CaF2 (P-62m), neutral V_{Ca} (site 1 of 2), F-rich limit, 27-atom supercell | SOGGA | energy of formation: 2.1 eV
Ir3Pt (I4/mmm), neutral V_{Ir} (site 2 of 2), Pt-rich limit, 32-atom supercell | HSE06 (remark: doubtful: it includes the strain energy of another functional's geometry) | energy of formation: 1.4 eV
YPt2Al3 (P-3m1), neutral V_{Pt}, 54 atoms per supercell, pure elements as reference | HSE06 (remark: doubtful: it includes the strain energy of another functional's geometry) | energy of formation: 2.8 eV
PtSbS (P213), neutral V_{Pt}, 24 atoms per supercell, pure elements as reference | PBEsol | energy of formation: 0.9 eV
Zn6Se5Te (P31m), neutral Te_{Se} (site 2 of 2), 36 atoms per supercell, pure elements as reference | LDA (remark: doubtful: it includes the strain energy of another functional's geometry) | energy of formation: 0.5 eV
MgIrRhAl (F-43m), neutral V_{Mg}, 32 atoms per supercell, pure elements as reference | PET-MAD-S 1.6 (machine-learned potential) | energy of formation: 3.0 eV
PdCo7Si2Ge2 (Pm), neutral V_{Co} (site 7 of 7), 24 atoms per supercell, pure elements as reference | r²SCAN+rVV10 (remark: doubtful: it includes the strain energy of another functional's geometry) | energy of formation: 1.4 eV
Ta4Al5 (I4/mmm), neutral H interstitial, 27-atom cell, Ta-rich | r2SCAN | energy of formation: 0.2 eV
Ta4AlGe (I422), neutral Ta_{Ge}, 24 atoms per supercell, pure elements as reference | r²SCAN+SOC (remark: doubtful: it includes the strain energy of another functional's geometry) | energy of formation: 3.7 eV
Cs2TiSb2 (Ibam), neutral Cs_{i}, 30 atoms per supercell, pure elements as reference | PBEsol | energy of formation: 0.1 eV
FeCo2 (R3m), neutral V_{Co} (6-fold site), Fe-rich limit, 24-atom supercell | PET-OMat-S (machine-learned potential) | energy of formation: 0.7 eV
SrH4O2I2 (C2/m), neutral O_{i}, 27 atoms per supercell, pure elements as reference | N12 (remark: doubtful: it includes the strain energy of another functional's geometry) | energy of formation: 0.2 eV
Y2ScAu2 (P4/mbm), neutral V_{Sc}, 30 atoms per supercell, pure elements as reference | PBEsol | energy of formation: 1.3 eV
Cd3ZnSn2O8 (Pm), neutral V_{O} (site 3 of 8), 28 atoms per supercell, pure elements as reference | N12 (remark: doubtful: it includes the strain energy of another functional's geometry) | energy of formation: 3.3 eV
CrCo4 (C2/m), neutral H interstitial, 30-atom cell, Co-rich | PBEsol (remark: doubtful: it relaxed to a cell whose proportions differ from the given one's by over 8%) | energy of formation: -0.2 eV
Zr5TiZn4 (P4/mmm), neutral Zn vacancy (site 1 of 2), 40-atom cell, from the pure elements | PET-OMAD-S (machine-learned potential) (remark: doubtful: it relaxed to a cell whose proportions differ from the given one's by over 8%) | energy of formation: 1.8 eV
TiPt3SSe7 (Cm), neutral Pt vacancy (site 2 of 3), 24-atom cell, from the pure elements | SCAN+rVV10 (remark: doubtful: it includes the strain energy of another functional's geometry) | energy of formation: 3.4 eV
Ti2GaC (R-3m), neutral Ti-on-Ga antisite, 28-atom cell, from the pure elements | r2SCAN | energy of formation: 1.6 eV
Au5Ag4In3 (Cm), neutral Au-on-Ag antisite (next to 3 Ag, 6 Au and 3 In), 36-atom cell, from the pure elements | r2SCAN | energy of formation: 0.0 eV
SrCa2YPt (P4/mmm), neutral V_{Sr}, 30 atoms per supercell, pure elements as reference | WC (remark: doubtful: it includes the strain energy of another functional's geometry) | energy of formation: 1.4 eV
BaLaCuO4 (I4mm), neutral V_{Cu}, 35 atoms per supercell, pure elements as reference | SevenNet-0 (machine-learned potential) | energy of formation: 2.3 eV
TiCo6Al5 (Cmmm), neutral Al vacancy (site 2 of 3), 36-atom cell, from the pure elements | r²SCAN+rVV10 (remark: doubtful: it includes the strain energy of another functional's geometry) | energy of formation: 3.3 eV
AgCuIn4 (Cccm), neutral Cu interstitial, 36-atom cell, from the pure elements | HSE06 (remark: doubtful: it includes the strain energy of another functional's geometry) | energy of formation: 0.7 eV
TiSnPt2Se8 (P3m1), neutral V_{Se} (site 1 of 8), 36 atoms per supercell, pure elements as reference | r²SCAN+D3(BJ) | energy of formation: 2.2 eV
Mg5Pt6Al (Immm), neutral V_{Mg} (site 1 of 3), 24 atoms per supercell, pure elements as reference | SCAN+rVV10 (remark: doubtful: it includes the strain energy of another functional's geometry) | energy of formation: 2.9 eV
Ta2TiSi3C6 (P3m1), neutral Si_{Ta} (site 2 of 2), 36 atoms per supercell, pure elements as reference | AM05 (remark: doubtful: it includes the strain energy of another functional's geometry) | energy of formation: -0.3 eV
Zr3TiTe8 (C2/m), neutral Te vacancy (site 1 of 4), 24-atom cell, from the pure elements | r²SCAN+SOC (remark: doubtful: it includes the strain energy of another functional's geometry) | energy of formation: 2.6 eV
Ga5Al2As4Sb3 (P1), neutral V_{As} (site 2 of 4), 42 atoms per supercell, pure elements as reference | r2SCAN (remark: doubtful) | energy of formation: 3.4 eV
LuFe2 (P63/mmc), neutral V_{Lu}, Fe-rich limit, 36-atom supercell | r2SCAN (remark: doubtful: it includes the strain energy of another functional's geometry) | energy of formation: 2.0 eV
ZrVMn4 (F-43m), neutral Vac_{V}, 24 atoms per supercell, pure elements as reference | MACE-MPA-0 (machine-learned potential) | energy of formation: 2.6 eV
CaZn11 (I41/amd), neutral V_{Zn} (site 3 of 3), Ca-rich limit, 24-atom supercell | r2SCAN | energy of formation: 0.6 eV
YCo4Ga8 (I4/mmm), neutral H interstitial, 26-atom cell, from the pure elements | PBEsol | energy of formation: 0.0 eV